First-principles data

Ca2CdO3 [P-3m1]; DFT (PBEsol) (remark: without LO-TO splitting); top zone-centre optical mode: 490 cm^-1
Fr2Rb2Cu3AgTe4 [Cm, no. 8]; SCAN+rVV10 (remark: doubtful: it includes the strain energy of another functional's geometry); formation energy per atom: -0.63 eV per atom
ZrMoSe3Te [P3m1, no. 156]; rVV10; cell volume per atom: 24.6 Å3/atom
scandium monogermanide [P21/m, no. 11]; AM05; N(E) within ~0.4 eV of EF: 0.511 states/eV per atom
Ta2Ru3In [P4/mmm]; DFT-LDA; N(E) within ~0.2 eV of EF: 0.687 states/eV per atom
iron(II) sulfide [P4/nmm, no. 129]; DFT-LDA; N(E) within ~0.2 eV of EF: 0.531 states/eV per atom; Fermi-surface average of vF: 3.127 10⁵ m/s
Cs2NaAlH6 [Fm-3m]; DFT (PBEsol) (remark: without LO-TO splitting); top zone-centre optical mode: 1414 cm^-1
Sc2AlHg [Fm-3m, no. 225]; r2SCAN meta-GGA; formation energy per atom: -0.46 eV per atom